Computed values

When rutile-type RuO2 (sheared by +3% between the [110] and [001] axes) is calculated with PET-OMAD-S (machine-learned potential), the energy relative to the unstrained cell is 2.943 meV/atom and the shear stress is 3.067 GPa. When PbCd3S4 (space group Pm) (+2.25% equibiaxial strain in (001), other strain components zero) is calculated with PET-OMat-S+D3(BJ) (machine-learned potential), the energy relative to the unstrained cell is 8.799 meV/atom and the mean in-plane stress, positive in tension is 2.186 GPa. When PdSn3 (space group Cmce) (under biaxial strain of +1% in the (100) plane) is calculated with PBEsol (remark: doubtful), the energy relative to the unstrained cell is 1.997 meV/atom. We ran r²SCAN on CsCl-type CsBr (under biaxial strain of -0.8% in the (110) plane) and found that its energy relative to the unstrained cell is 0.636 meV/atom and its mean in-plane stress, positive in tension is -0.266 GPa. When Hf4SnS3Se7 (space group P3m1) (-0.8% strain applied along the [1-100] axis) is calculated with PET-MAD-S 1.6+D3(BJ) (machine-learned potential), the energy relative to the unstrained cell is 0.541 meV/atom and the uniaxial stress, positive in tension is -0.910 GPa. We ran r²SCAN on RhSn (space group Pnma) (+2.4% equibiaxial strain in (100), other strain components zero) (remark: doubtful) and found that its energy relative to the unstrained cell is 15.70 meV/atom. We ran PBEsol on GaNbO4 (space group C2/m) (under biaxial strain of +3% in the (001) plane) and found that its energy relative to the unstrained cell is 20.76 meV/atom and its mean in-plane stress, positive in tension is 8.802 GPa. When CdSe (space group Fm-3m) (sheared by +5.4% between the [110] and [001] axes) is calculated with HSEsol, the energy relative to the unstrained cell is 6.516 meV/atom and the shear stress is 1.729 GPa. We ran r²SCAN on Y4HfZr3O14 (space group R-3m) (under biaxial strain of +1.5% in the (0001) plane) and found that its energy relative to the unstrained cell is 5.526 meV/atom and its mean in-plane stress, positive in tension is 4.643 GPa. When MgMoF6 (space group P-31c) (+1.6% equibiaxial strain in (0001), other strain components zero) is calculated with CHGNet 0.3.0 (machine-learned potential), the energy relative to the unstrained cell is 1.388 meV/atom and the mean in-plane stress, positive in tension is 0.901 GPa. We ran SevenNet-0 (machine-learned potential) on AgSn2Se3 (space group Immm) (+2% equibiaxial strain in (001), other strain components zero) and found that its energy relative to the unstrained cell is 7.141 meV/atom and its mean in-plane stress, positive in tension is 2.176 GPa. When Pb4Bi4Se5Te5 (space group Pm) (+2.4% biaxial strain in the (001) plane) is calculated with r2SCAN+rVV10, the energy relative to the unstrained cell is 7.789 meV/atom and the mean in-plane stress, positive in tension is 1.614 GPa.